rev-vdW-DF2 gives SiCl2/C54-TiSi2(001), clean surface (molecular adsorption, coverage 0.64 nm⁻²) (remark: not checked against measurements; the thin slab distorts; the surface is metastable, as it has a lower form; at best metastable, as a reacted form is lower in r2SCAN+rVV10) an E_ads (negative for stable adsorption) of -2.76 eV. r2SCAN+rVV10 gives SiF4 adsorbed on a bare MgO(100) slab (molecular adsorption, coverage 0.71 nm⁻²) (remark: not checked against measurements) an E_ads (negative for stable adsorption) of -1.94 eV. HSE06-D3//r2SCAN+rVV10 predicts that MoCl5 on am-SiO2 with a surface Si-CH3 concentration of 4.1×10¹⁴ cm⁻² (molecular adsorption, coverage 0.69 nm⁻²) (remark: not checked against measurements; one small patch, and a learned potential made the glass) has an E_ads (negative for stable adsorption) of -0.71 eV. r2SCAN+rVV10 gives GeH4/a-Al2O3 (7.2 F nm⁻²) (molecular adsorption, coverage 0.90 nm⁻²) (remark: not checked against measurements; one small patch, and a learned potential made the glass; the surface is metastable, as it has a lower form) an E_ads (negative for stable adsorption) of -0.47 eV.